| formula | theory | remark | result |
|---|---|---|---|
| amorphous 31.6Al2O3-52.6GeO2-15.8ZrO2 (mol%) | r2SCAN+rVV10 | a learned potential made the glass; this method failed its lab check; its conductivities tend to be low | harmonic (Allen-Feldman) thermal conductivity at 100 K 0.443 W/(m·K); harmonic (Allen-Feldman) thermal conductivity at 150 K 0.641 W/(m·K); harmonic (Allen-Feldman) thermal conductivity at 200 K 0.785 W/(m·K); harmonic (Allen-Feldman) thermal conductivity at 250 K 0.891 W/(m·K); harmonic (Allen-Feldman) thermal conductivity at 400 K 1.07 W/(m·K); harmonic (Allen-Feldman) thermal conductivity at 500 K 1.13 W/(m·K) |
| amorphous 64.5HfO2-9.3Sc2O3-16.4ZrO2-9.8SiO2 (mol%) | r2SCAN+rVV10 | a learned potential made the glass; this method failed its lab check; its conductivities tend to be low | harmonic (Allen-Feldman) thermal conductivity at 100 K 0.399 W/(m·K); harmonic (Allen-Feldman) thermal conductivity at 150 K 0.560 W/(m·K); harmonic (Allen-Feldman) thermal conductivity at 200 K 0.681 W/(m·K); harmonic (Allen-Feldman) thermal conductivity at 250 K 0.768 W/(m·K); harmonic (Allen-Feldman) thermal conductivity at 400 K 0.908 W/(m·K); harmonic (Allen-Feldman) thermal conductivity at 500 K 0.951 W/(m·K) |
| amorphous Al0.88Si0.12O1.213N0.231 | r2SCAN+rVV10 | a learned potential made the glass; this method failed its lab check; its conductivities tend to be low | harmonic (Allen-Feldman) thermal conductivity at 100 K 0.538 W/(m·K); harmonic (Allen-Feldman) thermal conductivity at 150 K 0.857 W/(m·K); harmonic (Allen-Feldman) thermal conductivity at 200 K 1.10 W/(m·K); harmonic (Allen-Feldman) thermal conductivity at 250 K 1.29 W/(m·K); harmonic (Allen-Feldman) thermal conductivity at 400 K 1.60 W/(m·K); harmonic (Allen-Feldman) thermal conductivity at 500 K 1.70 W/(m·K) |
| amorphous Si83N17 (density 2.543 g/cm³) | r2SCAN+rVV10 | a learned potential made the glass; this method failed its lab check; its conductivities tend to be low | harmonic (Allen-Feldman) thermal conductivity at 600 K 0.861 W/(m·K) |
| amorphous Y55Hf45 oxynitride with 27% N | r2SCAN+rVV10 | a learned potential made the glass; this method failed its lab check; its conductivities tend to be low | harmonic (Allen-Feldman) thermal conductivity at 600 K 0.934 W/(m·K) |
| amorphous Si59C30H11 (density 2.535 g/cm³) | r2SCAN+rVV10 | a learned potential made the glass; this method failed its lab check; its conductivities tend to be low | harmonic (Allen-Feldman) thermal conductivity at 100 K 0.397 W/(m·K); harmonic (Allen-Feldman) thermal conductivity at 150 K 0.581 W/(m·K); harmonic (Allen-Feldman) thermal conductivity at 200 K 0.702 W/(m·K); harmonic (Allen-Feldman) thermal conductivity at 250 K 0.780 W/(m·K); harmonic (Allen-Feldman) thermal conductivity at 400 K 0.895 W/(m·K); harmonic (Allen-Feldman) thermal conductivity at 500 K 0.929 W/(m·K) |
| amorphous 67.1SiO2-22Y2O3-11MgO (mol%) | r2SCAN+rVV10 | a learned potential made the glass; this method failed its lab check; its conductivities tend to be low | harmonic (Allen-Feldman) thermal conductivity at 600 K 0.896 W/(m·K) |
| amorphous 46Ta2O5-54HfO2 (mol%) | r2SCAN+rVV10 | a learned potential made the glass; this method failed its lab check; its conductivities tend to be low | harmonic (Allen-Feldman) thermal conductivity at 100 K 0.370 W/(m·K); harmonic (Allen-Feldman) thermal conductivity at 150 K 0.496 W/(m·K); harmonic (Allen-Feldman) thermal conductivity at 200 K 0.589 W/(m·K); harmonic (Allen-Feldman) thermal conductivity at 250 K 0.658 W/(m·K); harmonic (Allen-Feldman) thermal conductivity at 400 K 0.777 W/(m·K); harmonic (Allen-Feldman) thermal conductivity at 500 K 0.816 W/(m·K) |
| amorphous Si71C23O6 (density 2.424 g/cm³) | r2SCAN+rVV10 | a learned potential made the glass; this method failed its lab check; its conductivities tend to be low | harmonic (Allen-Feldman) thermal conductivity at 100 K 0.398 W/(m·K); harmonic (Allen-Feldman) thermal conductivity at 150 K 0.560 W/(m·K); harmonic (Allen-Feldman) thermal conductivity at 200 K 0.659 W/(m·K); harmonic (Allen-Feldman) thermal conductivity at 250 K 0.720 W/(m·K); harmonic (Allen-Feldman) thermal conductivity at 400 K 0.804 W/(m·K); harmonic (Allen-Feldman) thermal conductivity at 500 K 0.827 W/(m·K) |
| amorphous Hf53Al25Zr22 oxide | r2SCAN+rVV10 | a learned potential made the glass; this method failed its lab check; its conductivities tend to be low | harmonic (Allen-Feldman) thermal conductivity at 100 K 0.401 W/(m·K); harmonic (Allen-Feldman) thermal conductivity at 150 K 0.580 W/(m·K); harmonic (Allen-Feldman) thermal conductivity at 200 K 0.718 W/(m·K); harmonic (Allen-Feldman) thermal conductivity at 250 K 0.821 W/(m·K); harmonic (Allen-Feldman) thermal conductivity at 400 K 0.991 W/(m·K); harmonic (Allen-Feldman) thermal conductivity at 500 K 1.04 W/(m·K) |
| amorphous Zr51Al30Y19 oxide | r2SCAN+rVV10 | a learned potential made the glass; this method failed its lab check; its conductivities tend to be low | harmonic (Allen-Feldman) thermal conductivity at 600 K 1.19 W/(m·K) |
| amorphous 76ZnO-19.8HfO2-4.2In2O3 (mol%) | r2SCAN+rVV10 | a learned potential made the glass; this method failed its lab check; its conductivities tend to be low | harmonic (Allen-Feldman) thermal conductivity at 600 K 0.848 W/(m·K) |